Computed values

## Au6Ba2Sr (P-31m), neutral point defect O_{i}, 27-atom supercell, elemental reference states
LDA results
remark: doubtful: it includes the strain energy of another functional's geometry
formation energy: -2.71 eV

## InLaPo2 (Amm2), neutral point defect Cu_{i}, 24-atom supercell, elemental reference states
PET-MAD-S 1.6 (machine-learned potential) results
formation energy: 0.83 eV

## Pd3Pt3Rh (R-3), neutral point defect Pd_{Pt}, 28-atom supercell, elemental reference states
PET-OMat-S (machine-learned potential) results
formation energy: 0.05 eV

## Al6As5Sb (Pmm2), neutral point defect As_{Sb}, 48-atom supercell, elemental reference states
PBEsol results
formation energy: -0.75 eV

## PtRhSi2Y (I-4m2), neutral point defect Si_{Rh}, 25-atom supercell, elemental reference states
r²SCAN+SOC results
remark: doubtful: it includes the strain energy of another functional's geometry
formation energy: 2.33 eV

## Al3Ga3N7Sc (Cm), neutral point defect H_{i}, 42-atom supercell, elemental reference states
PBEsol results
formation energy: 1.97 eV

## BiNaO6Sc2 (R3), neutral point defect Na_{Bi}, 40-atom supercell, elemental reference states
r2SCAN results
remark: doubtful
formation energy: 5.62 eV

## AuGaMg2Se4 (I-42m), neutral point defect V_{Ga}, 32-atom supercell, elemental reference states
PBEsol results
formation energy: 3.57 eV

## Cd4SSe7Zn4 (P3m1), neutral point defect V_{Se} (site 7 of 7), 48-atom supercell, elemental reference states
r2SCAN results
formation energy: 3.76 eV

## VPd9Zn2 (P4/mmm), neutral Pd vacancy (site 3 of 4), 48-atom cell, from the pure elements
PBEsol results
formation energy: 1.53 eV

## CdZn2SeTe2 (I-4m2), neutral Zn-on-Cd antisite, 30-atom cell, from the pure elements
r²SCAN+SOC results
remark: doubtful: it includes the strain energy of another functional's geometry
formation energy: -0.05 eV

## Ga4InP4Sb (Imm2), neutral point defect V_{Ga} (next to 3 P and 1 Sb), 30-atom supercell, elemental reference states
r2SCAN results
formation energy: 1.82 eV

## hexagonal Ge3Nb5, neutral point defect V_{Nb} (8-fold site), supercell size: 32 atoms, chemical potential limit: Ge-rich
HSE06 results
remark: doubtful: it includes the strain energy of another functional's geometry
formation energy: 0.95 eV

## Mo2CoAl9 (P1), neutral Al vacancy (site 1 of 5), 36-atom cell, from the pure elements
HSE06 results
remark: doubtful: it includes the strain energy of another functional's geometry
formation energy: 1.28 eV

## In4GaN5 (Imm2), neutral In interstitial, 30-atom cell, from the pure elements
r²SCAN+D3(BJ)-ATM results
formation energy: 5.70 eV

## Ga3In5Se4Te4 (Cm), neutral point defect Ga_{In} (site 1 of 5), 48-atom supercell, elemental reference states
PET-OMat-S+D3(BJ) (machine-learned potential) results
formation energy: 0.13 eV

## MgPd4Pt4 (I4/mmm), neutral point defect Pt_{Pd}, 27-atom supercell, elemental reference states
PBEsol results
formation energy: -0.05 eV

## Nb4SiZn (P4/mcc), neutral point defect V_{Nb}, 24-atom supercell, elemental reference states
SOGGA results
remark: doubtful: it includes the strain energy of another functional's geometry
formation energy: 3.74 eV

## Cr2O8Sr3 (C2), neutral point defect V_{Sr} (8-fold site), 26-atom supercell, elemental reference states
r²SCAN+rVV10 results
remark: doubtful: it includes the strain energy of another functional's geometry
formation energy: 6.26 eV

## K2Pd3Se4 (Fddd), neutral point defect V_{K}, 36-atom supercell, elemental reference states
PBEsol results
formation energy: 2.49 eV

## Ga2OSc6 (Fm-3m), neutral point defect V_{Sc}, 36-atom supercell, elemental reference states
SevenNet-l3i5 (machine-learned potential) results
formation energy: 1.03 eV

## Ag5Pt7 (C2/m), neutral point defect V_{Pt} (next to 6 Ag and 6 Pt), supercell size: 36 atoms, chemical potential limit: Ag-rich
PBEsol results
formation energy: 1.79 eV

## CuMnSeTe (Cm), neutral point defect Cu_{Mn}, 32-atom supercell, elemental reference states
r2SCAN results
remark: doubtful: it includes the strain energy of another functional's geometry
formation energy: 1.21 eV

## Bi8Rh3Y4 (P-4m2), neutral point defect Y_{Bi} (site 2 of 4), 30-atom supercell, elemental reference states
PBEsol results
remark: doubtful
formation energy: -0.14 eV

## Au4Mg2ScSr (R-3m), neutral point defect Mg_{Sc}, 32-atom supercell, elemental reference states
PBEsol results
formation energy: 0.69 eV

## Al2In2N3P (P3m1), neutral point defect P_{In} (4-fold site), 32-atom supercell, elemental reference states
PBEsol results
formation energy: -1.76 eV

## Cd7HgS7Se (Cm), neutral point defect Cd_{i}, 32-atom supercell, elemental reference states
OFR2 results
remark: doubtful: it includes the strain energy of another functional's geometry
formation energy: 0.71 eV

## Ca3Mg4 (P63/m), neutral point defect V_{Ca}, supercell size: 28 atoms, chemical potential limit: Mg-rich
r²SCAN+D3(BJ)-ATM results
formation energy: 0.95 eV

## Al2As5Ga5Sb2 (P1), neutral point defect As_{i}, 28-atom supercell, elemental reference states
PET-MAD-S 1.6 (machine-learned potential) results
formation energy: 2.58 eV

## Ca4Ag3Bi8 (P-4m2), neutral Ca vacancy (11-fold site), 30-atom cell, from the pure elements
BLYP results
remark: doubtful: it includes the strain energy of another functional's geometry
formation energy: 1.56 eV

## zirconium carbosulfide MAX phase (P63/mmc), neutral point defect V_{S}, 32-atom supercell, elemental reference states
r2SCAN results
formation energy: 4.52 eV

## Al2NiTi6 (P-62m), neutral point defect V_{Ti} (14-fold site), 27-atom supercell, elemental reference states
PET-OMat-S (machine-learned potential) results
formation energy: 2.42 eV